Compound, System, Method, Remark, Result
bare C54-TiSi2(001), "C atom (bonded to H and 2 O, and to Si of the surface) of intact adsorbed HCOOH, coverage 0.64 per nm²", r2SCAN+rVV10, "the thin slab distorts; the surface is metastable, as it has a lower form", bonded C–H distance 1.09 angstrom; d_min(C–O) 1.41 angstrom; longest C–O bond length 1.47 angstrom; distance from adsorbate C to the bonded surface Si atom 1.96 angstrom; Δz above the uppermost heavy atom of the adsorbate-free surface 1.7 angstrom
P63mc ZnO containing 2.6×10²¹ cm⁻³ of Al_Zn substitutional defects (6.25% of Zn sites), "periodic array of neutral dopants, at the undoped r2SCAN lattice, no spin-orbit coupling", TASK on r2SCAN geometries, the same calculation in HSE06 missed its lab check, Fermi level relative to the valence band maximum 3.601 eV; blue shift of the absorption edge 1.770 eV; electron optical effective mass 0.567 m0; ωp (unscreened) 2.54 eV